formula  symmetry  case  method  remark  result
Ru54W36N10 (amorphous)  -  liquid-quenched, without atomic vibrations  r2SCAN + Kubo-Greenwood on PBEsol geometries  this method missed its lab check on glasses; not fully relaxed; a learned potential made the glass  residual resistivity 131 uOhm cm
Zr4Al3  P6/mmm  antisite disorder, long-range order parameter 0.75, where 1 is ordered and 0 random, atoms at rest, averaged over directions  LDA + Kubo-Greenwood on PBEsol geometries  not checked against measurements  residual resistivity ρ0 148 uOhm cm
Mo  Im-3m  randomly placed Mn atoms on Mo sites, 12.0 per 100 lattice sites, begun with parallel moments, atoms at rest, averaged over directions, two spin channels in parallel  LDA + Kubo-Greenwood on PBEsol geometries  spin mixing could raise it severalfold; functionals differ widely on it; from only two cells  residual resistivity ρ0 4.9 uOhm cm; specific residual resistivity of the defects ρ0/c 0.41 μΩ cm per % of sites
AlRu  #221  Ni randomly substituted for Ru, 2.8 defects per 100 lattice sites, i.e. 6% of the Ru sublattice, static lattice, directionally averaged  PBEsol + Kubo-Greenwood  -  residual resistivity ρ0 6.3 uOhm cm; specific residual resistivity of the defects ρ0/c 2.2 μΩ cm per % of sites